Simulation summary

Formula & Method & Remark & Result \\
\hline
amorphous 80.2TiO$_{2}$–19.8Bi$_{2}$O$_{3}$ (mol%) & r2SCAN+rVV10 & a learned potential made the glass; this method failed its lab check; its conductivities tend to be low & Allen–Feldman thermal conductivity κ$_{AF}$ at T = 600 K 1.03 W/(m·K) \\
amorphous 25.9In$_{2}$O$_{3}$–35HfO$_{2}$–14Ga$_{2}$O$_{3}$–25.2ZnO (mol%) & r2SCAN+rVV10 & a learned potential made the glass; this method failed its lab check; its conductivities tend to be low & Allen–Feldman thermal conductivity κ$_{AF}$ at T = 100 K 0.424 W/(m·K); Allen–Feldman thermal conductivity κ$_{AF}$ at T = 150 K 0.561 W/(m·K); Allen–Feldman thermal conductivity κ$_{AF}$ at T = 200 K 0.658 W/(m·K); Allen–Feldman thermal conductivity κ$_{AF}$ at T = 250 K 0.727 W/(m·K); Allen–Feldman thermal conductivity κ$_{AF}$ at T = 400 K 0.835 W/(m·K); Allen–Feldman thermal conductivity κ$_{AF}$ at T = 500 K 0.867 W/(m·K) \\
a-Ge$_{13}$Se$_{57}$S$_{30}$ & r2SCAN+rVV10 & a learned potential made the glass; this method failed its lab check; its conductivities tend to be low & Allen–Feldman thermal conductivity κ$_{AF}$ at T = 600 K 0.127 W/(m·K) \\
a-Si$_{46}$S$_{40}$Te$_{14}$ & r2SCAN+rVV10 & a learned potential made the glass; this method failed its lab check; its conductivities tend to be low & Allen–Feldman thermal conductivity κ$_{AF}$ at T = 600 K 0.225 W/(m·K) \\
a-Si$_{0.64}$Al$_{0.27}$Ca$_{0.09}$O$_{1.226}$N$_{0.366}$ & r2SCAN+rVV10 & a learned potential made the glass; this method failed its lab check; its conductivities tend to be low & Allen–Feldman thermal conductivity κ$_{AF}$ at T = 100 K 0.463 W/(m·K); Allen–Feldman thermal conductivity κ$_{AF}$ at T = 150 K 0.684 W/(m·K); Allen–Feldman thermal conductivity κ$_{AF}$ at T = 200 K 0.842 W/(m·K); Allen–Feldman thermal conductivity κ$_{AF}$ at T = 250 K 0.957 W/(m·K); Allen–Feldman thermal conductivity κ$_{AF}$ at T = 400 K 1.16 W/(m·K); Allen–Feldman thermal conductivity κ$_{AF}$ at T = 500 K 1.23 W/(m·K) \\
amorphous Sb35Ge7Te58 & r2SCAN+rVV10 & a learned potential made the glass; this method failed its lab check; its conductivities tend to be low & Allen–Feldman thermal conductivity κ$_{AF}$ at T = 100 K 0.148 W/(m·K); Allen–Feldman thermal conductivity κ$_{AF}$ at T = 150 K 0.155 W/(m·K); Allen–Feldman thermal conductivity κ$_{AF}$ at T = 200 K 0.157 W/(m·K); Allen–Feldman thermal conductivity κ$_{AF}$ at T = 250 K 0.158 W/(m·K); Allen–Feldman thermal conductivity κ$_{AF}$ at T = 400 K 0.160 W/(m·K); Allen–Feldman thermal conductivity κ$_{AF}$ at T = 500 K 0.160 W/(m·K) \\
a-Si$_{48}$H$_{29}$N$_{23}$ (2.464 g/cm3) & r2SCAN+rVV10 & a learned potential made the glass; this method failed its lab check; its conductivities tend to be low & Allen–Feldman thermal conductivity κ$_{AF}$ at T = 100 K 0.384 W/(m·K); Allen–Feldman thermal conductivity κ$_{AF}$ at T = 150 K 0.539 W/(m·K); Allen–Feldman thermal conductivity κ$_{AF}$ at T = 200 K 0.643 W/(m·K); Allen–Feldman thermal conductivity κ$_{AF}$ at T = 250 K 0.715 W/(m·K); Allen–Feldman thermal conductivity κ$_{AF}$ at T = 400 K 0.833 W/(m·K); Allen–Feldman thermal conductivity κ$_{AF}$ at T = 500 K 0.873 W/(m·K) \\
a-Ge$_{10}$Se$_{76}$S$_{14}$ & r2SCAN+rVV10 & a learned potential made the glass; this method failed its lab check; its conductivities tend to be low & Allen–Feldman thermal conductivity κ$_{AF}$ at T = 100 K 0.118 W/(m·K); Allen–Feldman thermal conductivity κ$_{AF}$ at T = 150 K 0.124 W/(m·K); Allen–Feldman thermal conductivity κ$_{AF}$ at T = 200 K 0.126 W/(m·K); Allen–Feldman thermal conductivity κ$_{AF}$ at T = 250 K 0.127 W/(m·K); Allen–Feldman thermal conductivity κ$_{AF}$ at T = 400 K 0.128 W/(m·K); Allen–Feldman thermal conductivity κ$_{AF}$ at T = 500 K 0.128 W/(m·K) \\
amorphous C78H22 at 1.854 g/cm³ & r2SCAN+rVV10 & a learned potential made the glass; this method failed its lab check; its conductivities tend to be low & Allen–Feldman thermal conductivity κ$_{AF}$ at T = 100 K 0.354 W/(m·K); Allen–Feldman thermal conductivity κ$_{AF}$ at T = 150 K 0.589 W/(m·K); Allen–Feldman thermal conductivity κ$_{AF}$ at T = 200 K 0.811 W/(m·K); Allen–Feldman thermal conductivity κ$_{AF}$ at T = 250 K 1.01 W/(m·K); Allen–Feldman thermal conductivity κ$_{AF}$ at T = 400 K 1.43 W/(m·K); Allen–Feldman thermal conductivity κ$_{AF}$ at T = 500 K 1.60 W/(m·K) \\
amorphous Al57Si36P7 oxide & r2SCAN+rVV10 & a learned potential made the glass; this method failed its lab check; its conductivities tend to be low & Allen–Feldman thermal conductivity κ$_{AF}$ at T = 100 K 0.456 W/(m·K); Allen–Feldman thermal conductivity κ$_{AF}$ at T = 150 K 0.658 W/(m·K); Allen–Feldman thermal conductivity κ$_{AF}$ at T = 200 K 0.806 W/(m·K); Allen–Feldman thermal conductivity κ$_{AF}$ at T = 250 K 0.914 W/(m·K); Allen–Feldman thermal conductivity κ$_{AF}$ at T = 400 K 1.10 W/(m·K); Allen–Feldman thermal conductivity κ$_{AF}$ at T = 500 K 1.17 W/(m·K) \\
amorphous Si87Al13 oxynitride with 76% N & r2SCAN+rVV10 & a learned potential made the glass; this method failed its lab check; its conductivities tend to be low & Allen–Feldman thermal conductivity κ$_{AF}$ at T = 100 K 0.493 W/(m·K); Allen–Feldman thermal conductivity κ$_{AF}$ at T = 150 K 0.800 W/(m·K); Allen–Feldman thermal conductivity κ$_{AF}$ at T = 200 K 1.04 W/(m·K); Allen–Feldman thermal conductivity κ$_{AF}$ at T = 250 K 1.22 W/(m·K); Allen–Feldman thermal conductivity κ$_{AF}$ at T = 400 K 1.54 W/(m·K); Allen–Feldman thermal conductivity κ$_{AF}$ at T = 500 K 1.65 W/(m·K) \\
amorphous Ge42Si22Te36 & r2SCAN+rVV10 & a learned potential made the glass; this method failed its lab check; its conductivities tend to be low & Allen–Feldman thermal conductivity κ$_{AF}$ at T = 100 K 0.160 W/(m·K); Allen–Feldman thermal conductivity κ$_{AF}$ at T = 150 K 0.172 W/(m·K); Allen–Feldman thermal conductivity κ$_{AF}$ at T = 200 K 0.177 W/(m·K); Allen–Feldman thermal conductivity κ$_{AF}$ at T = 250 K 0.179 W/(m·K); Allen–Feldman thermal conductivity κ$_{AF}$ at T = 400 K 0.182 W/(m·K); Allen–Feldman thermal conductivity κ$_{AF}$ at T = 500 K 0.183 W/(m·K) \\
a-B$_{52}$N$_{21}$H$_{17}$Si$_{10}$ (1.729 g/cm3) & r2SCAN+rVV10 & a learned potential made the glass; this method failed its lab check; its conductivities tend to be low & Allen–Feldman thermal conductivity κ$_{AF}$ at T = 100 K 0.312 W/(m·K); Allen–Feldman thermal conductivity κ$_{AF}$ at T = 150 K 0.465 W/(m·K); Allen–Feldman thermal conductivity κ$_{AF}$ at T = 200 K 0.588 W/(m·K); Allen–Feldman thermal conductivity κ$_{AF}$ at T = 250 K 0.684 W/(m·K); Allen–Feldman thermal conductivity κ$_{AF}$ at T = 400 K 0.864 W/(m·K); Allen–Feldman thermal conductivity κ$_{AF}$ at T = 500 K 0.930 W/(m·K) \\
amorphous Si oxynitride with 26% N & r2SCAN+rVV10 & a learned potential made the glass; the cells have voids; this method failed its lab check; its conductivities tend to be low & Allen–Feldman thermal conductivity κ$_{AF}$ at T = 600 K 1.18 W/(m·K) \\
a-Si$_{0.79}$Mg$_{0.21}$O$_{1.392}$N$_{0.265}$ & r2SCAN+rVV10 & a learned potential made the glass; this method failed its lab check; its conductivities tend to be low & Allen–Feldman thermal conductivity κ$_{AF}$ at T = 600 K 1.21 W/(m·K) \\
amorphous As38Ge22Te40 & r2SCAN+rVV10 & a learned potential made the glass; this method failed its lab check; its conductivities tend to be low & Allen–Feldman thermal conductivity κ$_{AF}$ at T = 100 K 0.129 W/(m·K); Allen–Feldman thermal conductivity κ$_{AF}$ at T = 150 K 0.135 W/(m·K); Allen–Feldman thermal conductivity κ$_{AF}$ at T = 200 K 0.138 W/(m·K); Allen–Feldman thermal conductivity κ$_{AF}$ at T = 250 K 0.139 W/(m·K); Allen–Feldman thermal conductivity κ$_{AF}$ at T = 400 K 0.141 W/(m·K); Allen–Feldman thermal conductivity κ$_{AF}$ at T = 500 K 0.141 W/(m·K) \\